| formula | system | theory | remark | result |
|---|---|---|---|---|
| perovskite polymorph of LaAlO₃ | (110) epilayer, biaxial strain 0%, SG R3̄c, pseudocubic a ≤ b, single domain, T = 0 K, const. strain | r²SCAN+rVV10 with PBEsol's Born charges and ε∞ | not checked against measurements; its symmetry isn't settled | ⟨εs⟩ 26.2; through-thickness static relative permittivity 27.0; εs along a 26.2; b-axis static dielectric constant 26.2; zero-frequency relative permittivity for E ∥ c 26.2 |
| La/F co-substituted polar orthorhombic ZrO₂, La at 6.25% of the cation sublattice and F at 3.12% of the anion sublattice | relaxed lattice parameters and positions (zero stress), one Zr₃₀La₂O₆₂F₂ SQS, no configurational averaging | DFT-HSE06 | - | direction-averaged clamped-strain static permittivity 25.8; κ along the long axis a (static, fixed strain) 21.2; b-axis static k value at fixed strain 27.7; static dielectric constant parallel to the polarization axis c at constant strain 28.5 |
| P21/c monoclinic phase of Hf₀.₅Zr₀.₅O₂ with Si dopants occupying 6.25% of cation sites | in-plane lattice fixed to the polar phase's (001) plane at 0% biaxial strain, most stable orientation of this phase, one Hf₁₅Zr₁₅Si₂O₆₄ special quasirandom structure | DFT-r2SCAN | not checked against measurements; the monoclinic phase is strongly distorted | direction-averaged clamped-strain static permittivity 18.3; static permittivity normal to the film at fixed strain, with its long axis in the film's plane and its twofold axis in the film's plane 21.1; average high-frequency dielectric constant ε∞ 4.61; smallest eigenvalue of the static εr tensor at zero strain change 15.6; intermediate principal static dielectric constant (strain-clamped) 18.0; highest principal static relative permittivity at constant strain 21.2 |
| charge-compensated Nd-doped tetragonal ZrO₂ (P42/nmc) with Nd on 6.25% of cation sites and vacancies on 1.56% of O sites | relaxed lattice parameters and positions (zero stress), one Zr₃₀Nd₂O₆₃ SQS, no configurational averaging | r²SCAN+rVV10 | this method missed its lab check; the cell is held, and may deform if free | direction-averaged clamped-strain static permittivity 55.7; smallest eigenvalue of the static εr tensor at zero strain change 24.6; intermediate principal static dielectric constant (strain-clamped) 56.2; highest principal static relative permittivity at constant strain 86.2 |
| vacancy-compensated Sm-doped Hf₀.₅Zr₀.₅O₂ (monoclinic, P21/c) with 6.25% Sm on cation sites and 1.56% vacancies on O sites | relaxed lattice parameters and positions (zero stress), one Hf₁₅Zr₁₅Sm₂O₆₃ SQS, no configurational averaging | DFT-PBEsol | - | direction-averaged clamped-strain static permittivity 19.3; smallest eigenvalue of the static εr tensor at zero strain change 16.3; intermediate principal static dielectric constant (strain-clamped) 19.8; highest principal static relative permittivity at constant strain 21.7 |
| m-phase HfO₂ (P21/c) containing gadolinium at 12.5% and niobium at 12.5% of all cations | relaxed lattice parameters and positions (zero stress), one Hf₂₄Gd₄Nb₄O₆₄ SQS, no configurational averaging | DFT-PBEsol | - | direction-averaged clamped-strain static permittivity 20.5; smallest eigenvalue of the static εr tensor at zero strain change 16.4; intermediate principal static dielectric constant (strain-clamped) 21.2; highest principal static relative permittivity at constant strain 23.8 |
| vacancy-compensated Mg-doped ZrO₂ (monoclinic, P21/c) with 9.38% Mg on cation sites and 4.69% vacancies on O sites | relaxed lattice parameters and positions (zero stress), one Zr₂₉Mg₃O₆₁ SQS, no configurational averaging | DFT-PBEsol | - | direction-averaged clamped-strain static permittivity 19.3; smallest eigenvalue of the static εr tensor at zero strain change 16.9; intermediate principal static dielectric constant (strain-clamped) 19.6; highest principal static relative permittivity at constant strain 21.3 |
| rutile cell of 8 TiO₂ formula units in which 1 Ca and 2 Ta occupy Ti sites | lowest-energy configuration found, relaxed at zero stress, space group Cm, ideal rutile axes a ≤ b, single domain, clamped, 0 K | r²SCAN+rVV10 with PBEsol's Born charges and ε∞ | this method missed its lab check; the cell is polar, so this may be a frozen ferroelectric's response; undoped rutile TiO2 comes out much too soft | ⟨εs⟩ 95.4; εs along a 104; b-axis static dielectric constant 104; zero-frequency relative permittivity for E ∥ c 78.6 |